| Formula | Space group | Case | Functional | Remark | Initial-state Si 2p core-level binding-energy shift relative to the perfect crystal (single atom 2.5 Å from the defect center, lower value of the 2 inequivalent sites at that distance) [eV] | Initial-state Si 2p core-level binding energy shift relative to the pristine crystal for an atom 2.5 Å from the defect center (higher value of 2 inequivalent site types at that distance) [eV] | Mean initial-state Si 2p binding energy shift of 2 atoms at 2.8 Å from the defect centre, relative to the pristine crystal [eV] | Initial-state Si 2p core-level binding-energy shift relative to the perfect crystal (single atom 3.8 Å from the defect center, lower value of the 2 inequivalent sites at that distance) [eV] | Initial-state Si 2p core-level binding energy shift relative to the pristine crystal for an atom 3.8 Å from the defect center (higher value of 2 inequivalent site types at that distance) [eV] | Mean initial-state Si 2p binding energy shift of 2 atoms at 4.1 Å from the defect centre, relative to the pristine crystal [eV] |
|---|---|---|---|---|---|---|---|---|---|---|
| 4H-SiC | P63mc | B on Si's site next to C on Si's site, 4H polytype, charge +1, on the Si site with 4 C at 1.88 to 1.89 Å | DFT-r2SCAN | such values missed their lab check; the frozen core may make Si's shifts 10 to 20% too large | 0.36 | 0.42 | 0.59 | 0.36 | 0.42 | 0.33 |